DFT results

According to HSE, a Ca vacancy in Ca3Zn3Te2O12 (Ia-3d, #230) has a transition level above valence band (+2/+1) of 0.31 eV, a transition level below conduction band (+2/+1) of 3.92 eV, a transition level above valence band (-1/-2) of 1.26 eV and a transition level below conduction band (-1/-2) of 2.97 eV. At the r²SCAN with HSE06 band edges level, a substitutional Li impurity at the Zn site in ordered inverse spinel Zn2SnO4 (P4122, #91) (site at 0 0.22 0, multiplicity 4, Wyckoff letter a) shows a transition level above valence band (0/-1) of 0.88 eV and a transition level below conduction band (0/-1) of 2.38 eV.